Simulation summary

Within PBEsol + non-self-consistent spin-orbit coupling on rescaled r2SCAN geometries, a free-standing 3.12 nm thick (111) film of AuAl2 (space group Fm-3m) (27 atomic layers, both faces Al-terminated and cut 0.87 Å above the next Au layer, 300 K, current along [10-1]) (remark: not checked against measurements) is found to have a ballistic conductance divided by width (G_b/W) of 22.7 G₀/nm, a Sharvin conductance per unit cross section G_Sh/A of 0.564 ×10¹⁵ S/m², a ratio of ballistic conductance per cross-sectional area to that of the bulk of 0.847 and an electrical conductivity normalized to the bulk value for the same constant relaxation time of 0.616.
Within PBEsol on rescaled r2SCAN geometries, a free-standing 1.84 nm thick (001) film of PdSi (space group Pnma) (24 atomic layers, both faces Si-terminated and cut 0.73 Å above the next Pd layer, 300 K, current along [010]) (remark: not checked against measurements) is found to have a ballistic conductance divided by width (G_b/W) of 11.3 G₀/nm, a Sharvin conductance per unit cross section G_Sh/A of 0.479 ×10¹⁵ S/m², a ratio of ballistic conductance per cross-sectional area to that of the bulk of 0.960 and an electrical conductivity normalized to the bulk value for the same constant relaxation time of 0.787.
An unsupported (110) film with a thickness of 0.62 nm, made of cobalt monosilicide (space group P213, #198) (Si-terminated 12-layer film, both faces cut 0.58 Å above the next Co/Si layer, one-sided ordered F adsorption of 3.7 atoms/nm² on top, at 300 K, conduction along [001]) was studied in PBEsol on rescaled r2SCAN geometries (remark: not checked against measurements; functionals differ widely on its moments), where its ballistic conductance divided by width (G_b/W) equals 2.72 G₀/nm, its Sharvin conductance per unit cross section G_Sh/A equals 0.339 ×10¹⁵ S/m², its ratio of ballistic conductance per cross-sectional area to that of the bulk equals 4.49, its electrical conductivity normalized to the bulk value for the same constant relaxation time equals 4.14, its ratio of majority-spin to total ballistic conductance equals 58 % and its ballistic conductance normalized to the clean-film value in the same crystallographic direction equals 0.706.
An unsupported (0001) film with a thickness of 1.28 nm, made of tungsten carbide (space group P-6m2, #187) (9 atomic layers thick, W-terminated top and bottom, top side covered with 6.8 ordered Cl adatoms per nm², current in the [11-20] direction at 300 K) was studied in PBEsol + non-self-consistent spin-orbit coupling on rescaled r2SCAN geometries (remark: not checked against measurements; the adsorbed atoms are so close that they probably repel and overlap), where its ballistic conductance divided by width (G_b/W) equals 6.24 G₀/nm, its Sharvin conductance per unit cross section G_Sh/A equals 0.380 ×10¹⁵ S/m², its ratio of ballistic conductance per cross-sectional area to that of the bulk equals 1.27, its electrical conductivity normalized to the bulk value for the same constant relaxation time equals 1.05 and its ballistic conductance normalized to the clean-film value in the same crystallographic direction equals 0.887.
An unsupported (001) film with a thickness of 4.1 nm, made of tantalum arsenide (space group I41md, #109) (asymmetric slab of 28 atomic layers, Ta-terminated top surface, 300 K, transport along the higher-conductivity in-plane <100> direction) was studied in RPBE on rescaled r2SCAN geometries (remark: not checked against measurements; the relaxation wasn't fully converged), where its conductance per unit width in the ballistic limit (Fermi energy shifted by -0.2 eV) equals 14.2 G₀/nm, its conductance per unit width in the ballistic limit (Fermi energy shifted by -0.1 eV) equals 12.3 G₀/nm, its conductance per unit width in the ballistic limit (Fermi energy shifted by +0.1 eV) equals 6.40 G₀/nm and its conductance per unit width in the ballistic limit (Fermi energy shifted by +0.2 eV) equals 7.02 G₀/nm.
Within PBEsol on rescaled r2SCAN geometries, an unsupported (001) film with a thickness of 0.84 nm, made of nickel monosilicide (space group Pnma, #62) (12 atomic layers thick, terminated on each side by Si 0.59 Å above the next Ni plane before relaxation, current in the [100] direction at 300 K) (remark: not checked against measurements; run without spin, though it may be magnetic) is found to have a conductance per unit width in the ballistic limit (Fermi energy shifted by +0.1 eV) of 5.60 G₀/nm.
Within PBEsol on rescaled r2SCAN geometries, an unsupported (110) film with a thickness of 3.11 nm, made of copper dialuminide (space group I4/mcm, #140) (atomic layers: 29, termination: Al on both faces, as-cut spacing to next Al layer: 1.35 Å, adsorbate: ordered O on top face, coverage: 4.9 atoms/nm², temperature: 300 K, transport direction: [1-1-1]) (remark: not checked against measurements) is found to have a ballistic conductance divided by width (G_b/W) of 25.4 G₀/nm, a Sharvin conductance per unit cross section G_Sh/A of 0.631 ×10¹⁵ S/m², a ratio of ballistic conductance per cross-sectional area to that of the bulk of 0.642, an electrical conductivity normalized to the bulk value for the same constant relaxation time of 0.463 and a ballistic conductance normalized to the clean-film value in the same crystallographic direction of 0.771.
An unsupported (110) film with a thickness of 1.13 nm, made of cobalt disilicide (space group Fm-3m, #225) (slab of 6 atomic layers, ordered H adlayer (5 atoms/nm²) on the top surface, 300 K, transport along [001]) was studied in PBEsol on rescaled r2SCAN geometries (remark: not checked against measurements), where its ballistic conductance divided by width (G_b/W) equals 5.71 G₀/nm, its Sharvin conductance per unit cross section G_Sh/A equals 0.392 ×10¹⁵ S/m², its ratio of ballistic conductance per cross-sectional area to that of the bulk equals 0.487, its electrical conductivity normalized to the bulk value for the same constant relaxation time equals 0.201 and its ballistic conductance normalized to the clean-film value in the same crystallographic direction equals 1.03.
An unsupported (111) film with a thickness of 2.4 nm, made of intermetallic Al2Sc (space group Fd-3m, #227) (21 atomic layers thick, terminated on each side by Al 1.64 Å above the next Sc plane before relaxation, current in the [10-1] direction at 300 K) was studied in RPBE on rescaled r2SCAN geometries (remark: not checked against measurements), where its conductance per unit width in the ballistic limit (Fermi energy shifted by -0.2 eV) equals 15.1 G₀/nm, its conductance per unit width in the ballistic limit (Fermi energy shifted by -0.1 eV) equals 14.9 G₀/nm, its conductance per unit width in the ballistic limit (Fermi energy shifted by +0.1 eV) equals 10.8 G₀/nm and its conductance per unit width in the ballistic limit (Fermi energy shifted by +0.2 eV) equals 10.5 G₀/nm.
An unsupported (110) film with a thickness of 0.22 nm, made of intermetallic Os2Al3 (space group I4/mmm, #139) (conduction along [1-10] at 300 K, thickness of 1 atomic plane) was studied in PBEsol on rescaled r2SCAN geometries (remark: not checked against measurements), where its conductance per unit width in the ballistic limit (Fermi energy shifted by -0.2 eV) equals 3.72 G₀/nm, its conductance per unit width in the ballistic limit (Fermi energy shifted by -0.1 eV) equals 3.39 G₀/nm, its conductance per unit width in the ballistic limit (Fermi energy shifted by +0.1 eV) equals 3.21 G₀/nm and its conductance per unit width in the ballistic limit (Fermi energy shifted by +0.2 eV) equals 2.70 G₀/nm.
Within PBEsol, an unsupported (0001) film with a thickness of 1.19 nm, made of cobalt (space group P63/mmc, #194) (slab of 6 atomic layers, ordered N adlayer (9.6 atoms/nm²) on the top surface, 300 K, transport along [11-20]) (remark: not checked against measurements) is found to have a conductance per unit width in the ballistic limit (Fermi energy shifted by -0.2 eV) of 14.6 G₀/nm, a conductance per unit width in the ballistic limit (Fermi energy shifted by -0.1 eV) of 15.3 G₀/nm, a conductance per unit width in the ballistic limit (Fermi energy shifted by +0.1 eV) of 14.4 G₀/nm and a conductance per unit width in the ballistic limit (Fermi energy shifted by +0.2 eV) of 14.4 G₀/nm.
An unsupported (110) film with a thickness of 1.14 nm, made of copper (space group Fm-3m, #225) (slab of 9 atomic layers, ordered F adlayer (5.5 atoms/nm²) on the top surface, 300 K, transport along [1-10]) was studied in r²SCAN (remark: not checked against measurements), where its ballistic conductance divided by width (G_b/W) equals 13.4 G₀/nm, its Sharvin conductance per unit cross section G_Sh/A equals 0.914 ×10¹⁵ S/m², its ratio of ballistic conductance per cross-sectional area to that of the bulk equals 0.778, its electrical conductivity normalized to the bulk value for the same constant relaxation time equals 0.594 and its ballistic conductance normalized to the clean-film value in the same crystallographic direction equals 0.781.